First-principles data

Q: What does BEEF-vdW on rev-vdW-DF2 geometries give for an ordered monolayer of the carboxylic acid C3H6O2 (R-COOH → RCOO* + ½ H2, R = ethyl) on Co(0001) (clean surface) (3.81 molecules per square nanometre, with 1 in the computational cell) (remark: not checked against measurements; uncertain by about 0.2 μB)?
A: The change in the ferromagnetic slab's spin magnetic moment on monolayer formation is 0.0 μB per molecule.